{"formula": "hexagonal La2O3", "sg": "P-3m1", "case": "Y on La's site next to a vacancy of O, charge +1, spin 1/2, on the O site with 6 La at a mean 2.73 Å, about Cs symmetry, nucleus: La with 7 O at 2.35 to 2.74 Å, 7.33 Å from the atom with the most spin", "xc": "DD-PBE0 on HSE06 geometries", "remark": "the isotropic part lacks core polarization", "isotropic ¹³⁹La hyperfine coupling a [MHz]": 11.6, "axial ¹³⁹La hyperfine coupling b (A∥ = a + 2b) [MHz]": 0.20}